First-principles data

DFT (r2SCAN) gives Mn substituting for Co at the B20 CoSi(001)/O-terminated α-quartz SiO2(0001) coincidence interface (substitutional solute on the Co sublattice at 3.0 Å from the interfacial plane, 1.54 nm² per solute, 8:7 supercell matching, rotation 0°, in-plane strain in SiO2 of 2.9% and 1.8%) (remark: not checked against measurements; an idealized interface, with no sites tried inside the SiO2; the partner has distorted; r2SCAN probably overstates its magnetism; the host has moments that may be an artifact; the interface was relaxed in a higher electronic state) an E_seg relative to a substitutional site in bulk CoSi (negative if bound) of -0.44 eV. RPBE predicts that Si substituting for Co at the coincidence interface of B20 CoSi(001) with TiN(001) (Γ = 1/0.77 nm⁻² (antisite atoms), 4:9 surface-cell registry, azimuthal rotation 0°, TiN strained -2.4% and -2.4%) (remark: not checked against measurements; an idealized interface, with no sites tried inside the TiN; the interface was relaxed in a higher electronic state) has an impurity segregation energy at the most favourable site with respect to a substitutional lattice site in bulk CoSi (negative = exothermic) of -1.64 eV. RPBE predicts that Cl-for-Co substitution at the B20 CoSi(001)‖bcc-Ta(110) coincidence interface (areal solute density 1/1.15 nm⁻², commensurate 6:15 surface cells, θ = 1°, ε(Ta) = 2.7%, -3.2%) (remark: not checked against measurements; an idealized interface, with no sites tried inside the Ta; the interface was relaxed in a higher electronic state; the solute relaxes over 1 Å off that site) has an impurity segregation energy at the most favourable site with respect to a substitutional lattice site in bulk CoSi (negative = exothermic) of -3.68 eV.